Crystal	Space group	System	Functional	Remark	Nuclear quadrupole coupling e²qQ/h of ⁵³Cr [MHz]
BN	F-43m	Cr on B's site, charge -2, spin 5/2, about Td symmetry, nucleus: Cr with 4 N at 1.88 Å, part of the defect and with the most spin	PBEsol on HSE06 geometries	not checked against measurements	0.00